r²SCAN+rVV10 predicts that the short-circuited TiN(111)/Pca2_1-Hf0.5Zr0.5O2(001)/TiN(111) heterostructure with each electrode terminated by its Ti plane (8 cation planes thick, ordered alloy, rock-salt TiN strained to fit the film, abrupt single-domain model, polarization counted from cubic fluorite, with 1/2 O removed for each outermost cation at its top interface, polarized away from the top interface, at the interface that the polarization points away from) (remark: not checked against measurements; the film became distorted at an interface) has an interfacial Hf–Ti contact density (Hf in the film, Ti in the electrode) of 13.9 per nm², a minimum distance between Hf in the film and Ti in the electrode of 2.92 Å and an average length of interfacial contacts between Hf atoms of the film and Ti atoms of the electrode of 3.40 Å.